DFT results

Calculations on Si-site Au complexed with H in the vicinity of the Si(001)–Si4O5N2 interface (3.4 Å from interface 1 on the Si side) with HSE06 (remark: one site in one model; this method missed its lab check) yield an isotropic Si-29 hyperfine coupling of the atom with the most spin (charge state +1) of -80.2 MHz.